First-principles data

With PBEsol+D3, we obtain for monoclinic Sn$_{3}$Si$_{3}$N$_{8}$ (Pm) (remark: doubtful: it includes the strain energy of another functional's geometry) an alloy formation enthalpy from the P63/m parent compounds Si$_{3}$N$_{4}$ and Sn$_{3}$N$_{4}$ of 109.7 meV per atom.